Calculated properties

## orthorhombic Cu3Sn(001) on tetragonal Sr2Nb5O9(001)
r2SCAN+rVV10 results
work of separation (WoS): 1.25 J/m2
d_min (film–substrate): 2.34 angstrom
contact potential difference (CPD): 3.65 eV

## orthorhombic ScAlN2(010) [wurtzite (10-10)] on ε-GaSe(0001)
r2SCAN+rVV10 results
work of separation (WoS): 0.572 J/m2
d_min (film–substrate): 3.13 angstrom
interface dipole potential step ΔV: -0.280 eV

## CsCl-type SmRh(100) on monoclinic zinc pyrovanadate (111)
r2SCAN+rVV10 results
remark: this method failed a lab check: work of separation
work of separation (WoS): 3.19 J/m2

## hexagonal zinc oxide (10-10) on trigonal CaZn2As2(10-11)
r2SCAN+rVV10 results
work of separation (WoS): 1.15 J/m2
d_min (film–substrate): 2.01 angstrom
interface dipole potential step ΔV: 0.445 eV